Simulation summary

crystal, symmetry, system, functional, remark, result
"aniline adsorbed on hydroxylated α-Al2O3(0001), with 5.1 terminal OH and 5.1 bridging OH per nm²", -, "coverage 0.73 per nm², intact", HSE06-D3//r²SCAN+rVV10, "not checked against measurements; at best metastable, as a reacted form is lower in r2SCAN+rVV10; a bond of the surface opens", ΔE_ads (negative means binding) -1.21 eV
reactant complex of the gas-phase oxidative addition Rh(C2H4)(acac) + PH3 → RhH(C2H4)(acac)(PH2), -, singlet; acac: acetylacetonate, PBE0-D3(BJ)//ωB97X-D3(BJ), not checked against measurements, relative enthalpy at 298 K (vs. separated reactants) -181.1 kJ/mol
a bilayer of PtSSe (Se-Pt-S from the bottom) on PtSSe (S-Pt-Se from the bottom) sliding from AbC AcB to AbC BaC stacking, -, "sites lettered from the bottom, anions in capitals", rev-vdW-DF2, not checked against measurements; sensitive to the choice of valence shells, interlayer E_bind 20.35 meV Å⁻²; sliding activation barrier Ea 24.67 meV per unit cell; interlayer sliding barrier per unit area 2.165 meV Å⁻²; critical shear stress for interlayer sliding 528 MPa
amorphous ternary oxide containing indium and zinc in a mole ratio of 1 to 3, -, "O atom (bonded to 1 In and 3 Zn; 3.48 Å from the defect) at an O vacancy with one H 3.9 Å away (charge -1; as H on metal; the missing O was bonded to 1 In and 3 Zn; the metals nearest to the vacant site are Zn at 1.5 Å, Zn at 1.7 Å, Zn at 1.8 Å, Zn at 2.6 Å and Zn at 2.9 Å)", DFT-r2SCAN, "not checked against measurements; a learned potential made the glass; metals trap two of the electrons, and in HSE06 such forms are almost never as stable as charge +1; without the cell's charged background, about 0.2 eV higher per unit of positive charge; with the core hole its sign may differ", "O 1s binding energy shift in the initial-state approximation, relative to the O mean in the pristine film 0.07 eV; initial-state ΔBE(O 1s) vs. the same atom without the defect -0.04 eV"
H_i in a-In-Sn-O (In:Sn = 9:1), -, "one H–In bond (1.86 Å) and one H–Sn bond (1.90 Å), first O neighbour of H at 2.46 Å, defect in the -1 charge state", DFT-r2SCAN, a learned potential made the glass; this method's wavenumbers just missed their lab check, "highest hydrogen mode frequency, harmonic 1360 1/cm; QB(H) -0.42 e"
gas-phase abstraction SiH(N(CH3)2)3 + F → SiH(N(CH2)(CH3))(N(CH3)2)2 + HF, -, -, collision theory for hard spheres 5 Å across, "not checked against measurements; no saddle was found, and the real rate may be far lower", "upper limit to log₁₀ k at 100 °C (high-pressure limit, k in cm³ molecule⁻¹ s⁻¹) -9.3; upper limit to log₁₀ k at 200 °C (high-pressure limit, k in cm³ molecule⁻¹ s⁻¹) -9.2; upper limit to log₁₀ k at 300 °C (high-pressure limit, k in cm³ molecule⁻¹ s⁻¹) -9.2; upper limit to log₁₀ k at 400 °C (high-pressure limit, k in cm³ molecule⁻¹ s⁻¹) -9.1"
diamond cubic elemental silicon, -, "pair made of substitutional Au and substitutional Bi, charge -1, spin 1/2, about C1 symmetry, nucleus: Si with 3 Si at 2.32 to 2.36 Å and 1 Au at 2.38 Å, with the most spin", DD-PBE0 on HSE06 geometries, the isotropic part lacks core polarization, A_iso(²⁹Si) -90.7 MHz; b(²⁹Si) (A∥ = a + 2b) -22.4 MHz
boron monoarsenide (BAs), "F-43m, #216", "shear plane (111), shear direction [11-2], isotropic tension held at 2 GPa, remaining stresses relaxed, with the hydrostatically expanded crystal as the stress and strain reference", DFT-r2SCAN, -, B-As bond length (most elongated bond of this type) under a shear strain of 17.5% 2.118 Å; B-As bond length (most elongated bond of this type) under a shear strain of 21% 2.131 Å; B-As bond length (most elongated bond of this type) under a shear strain of 24.5% 2.145 Å; B-As bond length (most elongated bond of this type) under a shear strain of 28% 2.160 Å; B-As bond length (most elongated bond of this type) under a shear strain of 31.5% 2.177 Å; B-As bond length (most elongated bond of this type) under a shear strain of 35% 2.194 Å
low-cristobalite SiO2(101) with 4.9 NH2 per square nanometre, -, "etch step (*O)SiF3 + HCl(g) → *OH + SiClF3(g) (HCl breaking the last Si-O back bond; once the site has reacted with 2 HF), periodic slab with a lateral area of 1.63 nm²", r²SCAN+rVV10, "the surface is metastable, as it has a lower form; charges from the smooth valence density", atoms-in-molecules charge on the reacting silicon atom in the transition structure 3.25 e; atoms-in-molecules charge on the reacting oxygen atom in the transition structure -1.55 e; atoms-in-molecules charge on the reacting chlorine atom in the transition structure -0.68 e; atoms-in-molecules charge on the reacting hydrogen atom in the transition structure 0.62 e
3C-carborundum, -, "Co dopant on a Si site, total magnetic moment 4 μB for q = -1 and 3 μB for q = -2", DFT-HSE06, the spin is unsure; such energies were too low in their lab check, "vertical photoionization energy for electron emission from charge state -2 0.54 eV; Eem for hole capture at q = -2 (vertical, if radiative) 1.69 eV; E_opt (vertical), hole photoionization to the valence band from charge -1 2.19 eV"
β-ZrF4(100), -, "ligand transfer F* + SiFCl3 → Cl* + SiF2Cl2, which hands Cl to a top Zr atom (originally bonded to 6 F), 1.54 nm² cell", r²SCAN+rVV10, -, qTS(F) of the reacting atom (Bader) -0.85 e; qTS(Si) of the reacting atom (Bader) 3.16 e; qTS(Cl) of the reacting atom (Bader) -0.67 e
Ga2O3 with an amorphous structure, -, "O atom (bonded to 4 Ga; 2.88 Å from the defect) at interstitial H (charge -1; as a hydroxyl; nearest metals Ga at 2.5 Å, Ga at 2.5 Å, Ga at 2.7 Å, Ga at 2.9 Å and Ga at 3.1 Å)", DFT-r2SCAN, such values missed their lab check; a learned potential made the glass; metals trap two of the electrons, oxygen-17 quadrupolar coupling C_Q -1.27 MHz; EFG tensor asymmetry 0.30
uncovered (111) face of copper, -, "surface Cu atom (bonded to 9 Cu, and to Sb of the adsorbate; level with the adsorbate-free surface's top heavy atom; one of 3 alike) beside reacted SbBr3 (split into Sb (on Cu) and 3 × Br (on Cu)), adsorbed at a surface density of 1.14 × 10¹⁴ per cm²", RPBE ΔSCF on r²SCAN+rVV10 geometries, "its lab check passed, but had no case like this; other products may be lower", "binding energy of the Cu 2p3/2 photoemission line (zero at the Fermi level, calibrated using one measured line) 932.91 eV; ΔEB(Cu 2p3/2) relative to the substrate line 0.10 eV"
HfO2, Pca21, "Si on Hf's site next to Y on Hf's site, charge 0, spin 1/2, about C1 symmetry, nucleus: Hf with 7 O at 2.03 to 2.37 Å, 2.05 Å from the atom with the most spin", DFT-HSE06, "a lower, rearranged state exists; the electron may be partly the host's own; the isotropic part lacks core polarization", hafnium-177 hyperfine interaction tensor eigenvalue closest to zero -14.5 MHz; ¹⁷⁷Hf HFC principal value Aii (second largest in magnitude) -15.4 MHz; principal component of A(¹⁷⁷Hf) with the largest absolute value -16.5 MHz
SiH2Cl adsorbate on the Si termination of CoSi2(111) with an existing PF3 adlayer (1.8 PF3 nm⁻²), -, simulation cell of 1.12 nm² in the surface plane, rev-vdW-DF2, -, Bader charge on the adsorbate (net) -0.03 e; change in surface work function after adsorption 0.19 eV; maximum harmonic vibrational wavenumber of the adsorbate 2089 1/cm
ScAl2, "Fd-3m, #227", "freestanding 0.65-nm-thick (111)-oriented thin film, atomic layers: 5, termination: Al on Sc (both faces), unrelaxed first interlayer spacing: 1.64 Å, temperature: 300 K, current direction: [10-1]", RPBE on rescaled r²SCAN geometries, not checked against measurements; very sensitive to the Fermi level, conductance per unit width in the ballistic limit (Fermi energy shifted by -0.2 eV) 5.47 G₀/nm; conductance per unit width in the ballistic limit (Fermi energy shifted by -0.1 eV) 5.98 G₀/nm; conductance per unit width in the ballistic limit (Fermi energy shifted by +0.1 eV) 2.64 G₀/nm; conductance per unit width in the ballistic limit (Fermi energy shifted by +0.2 eV) 2.66 G₀/nm
cubic BN (F-43m) with O on 6.25% of the N sites (5.3×10²¹ cm⁻³), -, "periodic array of neutral dopants, at the undoped r2SCAN lattice, no spin-orbit coupling", TASK on r²SCAN geometries, not checked against measurements, ratio of free-electron concentration to dopant concentration 1
Ga on Al's site near the interface of amorphous Al2O3 on amorphous InGa3Zn2O8, -, "0.2 Å into the amorphous InGa3Zn2O8 from interface 1, at a site bonded to 5 O", TASK, one site in one model; shallow levels aren't counted, charge state stable throughout the band gap of amorphous InGa3Zn2O8 0.00 e
niobium(III) nitride (NbN), "P-6m2, #187", "Cl bound to the Nb vacancy, chlorine with 6 N and 8 Nb in its coordination shell", RPBE on rescaled r²SCAN geometries, "not checked against measurements; the small cell strains the interstitial, raising its energy", "binding energy of interstitial chlorine to the vacancy excluding ZPE (positive for attraction) 4.54 eV; Cl–vacancy binding energy (relative to interstitial Cl, positive for attraction, with r2SCAN ZPE correction) 4.57 eV"
VP2, C2/m, "r2SCAN structure, axes b < c < a", HSE06 + Boltzmann transport with a constant relaxation time, "the same calculation in r2SCAN missed its lab check on Hall coefficients for a constant mean free path; its Fermi surface is small, so slight doping could change this greatly; a component's sign depends on the scattering that is assumed", "ordinary ⟨RH⟩ (295 K, B → 0, orientation average) -109 ×10⁻¹⁰ m³/C"
LiNbO3-type lithium metatantalate, -, Ga dopant on a Ta site, G0W0@r²SCAN + r²SCAN relaxation energies, the host's gap is unsure; the carriers probably lie mostly on the host's atoms; not converged with the cell's size; not checked against measurements, (3+/2+) CTL above the VBM 0.68 eV
interstitial O in a stack of monoclinic HfO2(010) between Mo(110) electrodes, -, "3.5 Å from the electrode's outer plane at interface 1, in the monoclinic HfO2, 9.4×10¹³ per cm²", DFT-HSE06, one site in one model; the defect moves or rebonds away from this site; only its sign was checked against measurements, "change in n-type Schottky barrier height, ΔSBH_n (positive with rising EWF) 0.07 eV"
amorphous In-Ga-Zn oxide (In:Ga:Zn = 1:3:6), -, "Ga atom (bonded to 4 O; 3.55 Å from the defect) at an O vacancy (charge 0; the missing O was bonded to 2 Ga and 1 Zn; nearest metals Ga at 1.5 Å, Ga at 1.6 Å, Zn at 2.4 Å, Ga at 3.3 Å and Zn at 3.5 Å)", LAK on r²SCAN geometries, such values missed their lab check; a learned potential made the glass, ⁷¹Ga quadrupolar coupling constant C_Q 17.6 MHz
Ag adatom on Mo(100), -, -, RPBE, the same calculation in r2SCAN+rVV10 missed its lab check on metal adatoms, "E_ads (vs. isolated atom, negative = bound) -2.432 eV"
the transition state of the gas-phase ligand exchange SnCl2 + Si(CH3)3(N(CH3)2) → Sn(N(CH3)2)Cl + SiCl(CH3)3, -, singlet path, ωB97X-D3(BJ), -, Si-Cl distance (forming bond) 2.25 Å; Mayer bond index for the forming Si-Cl bond 0.71
surface-hydroxylated bixbyite-structured In2O3(111) bearing 3.4 bridge-bonded OH per nm², -, "surface O atom (bonded to 2 In, and to Hf of the adsorbate; 0.4 Å below the adsorbate-free surface's top heavy atom) beside reacted Hf(NMe2)4 (turned into C8H25HfN4 (with H from the slab, on In and O)), adsorbed at a surface density of 0.56 × 10¹⁴ per cm²", r²SCAN+rVV10, other products may be lower, O–In bond length 2.23 Å; O(surface)-Hf(adsorbate) bond distance 2.18 Å
antipolar orthorhombic ZrO2 (Pbca) with 3.12% N substitution on the anion sublattice and 1.56% compensating vacancies on the O sublattice, -, "lattice-matched to the (111) plane of the polar phase at -2% biaxial strain, in its own lowest-energy orientation, Zr32O61N2 supercell", r²SCAN+rVV10, not checked against measurements, relative energy with respect to the ferroelectric Pca2_1 film -13.1 meV per formula unit
reaction Cu(hfac)(cod)* → Cu(cyclo[CCH2CH2CHCHCH2CH2CH])(hfac)* + H* on Al-terminated θ-CuAl2(001), -, "cod: 1,5-cyclooctadiene, hfac: hexafluoroacetylacetonate", harmonic transition-state theory on RPBE//rev-vdW-DF2, "the surface itself rearranges; a lower path, on which other bonds change too, may exist; it probably has a faster way to split", "lg(k_rev/s⁻¹) at 300 °C, site-normalised, unit coverages -1.5"
amorphous In-Ga-Zn-O (In:Ga:Zn = 1:1:4), -, "O atom (bonded to 1 In, 1 Ga and 2 Zn; 3.22 Å from the defect) at interstitial H (charge -1; as a hydroxyl; nearest metals Zn at 2.5 Å, In at 2.6 Å, Zn at 2.9 Å, In at 2.9 Å and Zn at 3.4 Å)", HSE06 on r²SCAN geometries, "such values missed their lab check; a learned potential made the glass; metals trap two of the electrons, and in HSE06 such forms are almost never as stable as charge +1; includes a lasting rearrangement of the glass; the sign means little, as η is near 1", oxygen-17 quadrupolar coupling C_Q -1.99 MHz
the aqueous cleavage of the Ti-N bond of Ti(OOH)(OH)2-NHTi(OH)3 (a cluster model of titanium nitride in peroxide) by HCl, -, "3 further explicit waters, etchant at 1 mol/L, its parts already together, a path on which the metal first binds the new group", ωB97M-V/SMD//B3LYP-D4, "this method missed its lab check; rough, as its top isn't a saddle; the metal has fewer neighbors than in many solids, so may react far more easily than its film; the metal may hold too few waters; ωB97M-V's barriers on metals are below measured ones; forms with a further bridge, which can be much lower, were left out", Δ‡G at 25 °C (greatest increase from the reactants or any preceding local minimum) 60.9 kJ/mol; decadic logarithm of the Eyring–Polanyi rate per bond in s⁻¹ at 25 °C with the pre-formed etchant complex at 1 mol dm⁻³ 2.1
"HCOOH(a) → COOH(a) + H(a) on Ru(10-15) precovered with 1.2 2,3-dimethylbutadiene/nm²", -, "1.69 nm² cell, dmbd: 2,3-dimethylbutadiene", optB88-vdW//rev-vdW-DF2, the same calculation in rev-vdW-DF2 missed its lab check on clean surfaces' barriers; an adsorbed state may be short-lived, forward activation barrier from the adsorbed reactant 0.45 eV
amorphous In-Ga-Zn oxide (In:Ga:Zn = 2:3:1), -, "O atom (bonded to 3 In and 1 Zn; 3.18 Å from the defect) at interstitial H (charge +1; as a hydroxyl; nearest metals Ga at 2.5 Å, Zn at 2.6 Å, Zn at 2.8 Å, In at 2.9 Å and In at 2.9 Å)", DFT-r2SCAN, "not checked against measurements; a learned potential made the glass; without the cell's charged background, about 0.2 eV higher per unit of positive charge; with the core hole its sign may differ", "O 1s binding energy shift in the initial-state approximation, relative to the O mean in the pristine film 0.26 eV; initial-state ΔBE(O 1s) vs. the same atom without the defect 0.20 eV"